Calculations on a surface Co atom (bonded to 9 Co, and to N of the adsorbate; 0.2 Å above the adsorbate-free surface's top heavy atom; one of 3 alike) beside adsorbed atomic N on bare Co(0001) (coverage 1.19 per nm²) with r²SCAN on r²SCAN+rVV10 geometries yield a Bader charge of Co (ground state) of 0.20 e, a Bader charge of Co (with the core hole, counting its charge) of 0.07 e, a local spin moment of Co (ground state) of 1.63 μB and a local spin moment of Co (with the core hole) of 0.23 μB.